DFT results

[rMS-RPBEl] 1T-TaS2 (P-3m1), ε_[11-20] = -2.25%, uniaxial: near-Fermi-level density of states (DOS, window half-width ≈ 0.2 eV) = 0.475 states/eV per atom, Fermi-surface average of vF = 5.548 10⁵ m/s
[r2SCAN] Mg2IrO4 (P2/m): ⟨dNN⟩ (Mg site, 6-fold coordination) = 2.094 Å
[PBEsol] CuZnHgBSe4 (I-4), ε_[100] = -1%, uniaxial: electron band mass = 0.06 m₀
[PBEsol] K4Li2AlGaP4 (I222), +0.75% equibiaxial strain in (001): volume = 22.8 Å3/atom
[r2SCAN] WMn2AlB4 (Pmmm): longitudinal wave speed cL in a polycrystal = 7.382 km s⁻¹, polycrystalline transverse sound velocity = 4.419 km s⁻¹, Debye temperature derived from elastic moduli = 693.2 K
[DD-r2SCANH] AgSc4AlSe8 (P-42m), ε_[100] = +2.4%, uniaxial (remark: doubtful: the step to a band edge, which was taken from another method's bands, may not hold here): calculated Eg = 2.92 eV
[PBEsol] Mn3Ga2Si (Cmmm): volume = 12.2 Å3/atom
[HSE06] Sc2InO (R-3m): K0 = 108 GPa
[r2SCAN+rVV10] CsNiRhCl6 (P-31m): largest single-site spin moment (m_max) = 1.453 μB
[WC] RbMgNaTe2 (I-4m2): reciprocal of the direction-averaged inverse hole effective mass = 0.768 m₀
[rVV10] CdSn3O4 (I4mm): volume = 18.0 Å3/atom
[SCAN+rVV10] C5N4 (R3c), +6.75% shear strain between [1-100] and [11-20] (remark: doubtful): reciprocal of the direction-averaged inverse hole effective mass = 3.156 m₀
[HSE06] Nb5Mn (P4/mmm): near-Fermi-level density of states (DOS, window half-width ≈ 0.2 eV) = 0.794 states/eV per atom
[rev-vdW-DF2] MnC18N5H16O4 (P-1): largest single-site spin moment (m_max) = 3.483 μB
[HSE06] SrSnSe2 (P4/mmm): calculated Eg = 0.38 eV
[optB88-vdW] Bi2InS4Cl (C2/m): electron band mass = 0.29 m₀